clean Ir(111), surface Ir atom (bonded to 9 Ir, and to N of the adsorbate; 0.1 Å above the adsorbate-free surface's top heavy atom; one of 3 alike) beside intact adsorbed W(NtBu)2(NMe2)2, areal coverage of 0.63 per square nanometer by r²SCAN ΔSCF on r²SCAN+rVV10 geometries (remark: its lab check passed, but had no case like this) => Ir 4f7/2 binding energy (referenced to the Fermi level, calibrated to one measured line) 60.68 eV, Ir 4f7/2 BE shift from the substrate signal -0.13 eV, initial-state contribution to the substrate-referenced iridium 4f7/2 binding-energy shift -0.24 eV, ΔBE_final(Ir 4f7/2) vs. substrate peak 0.11 eV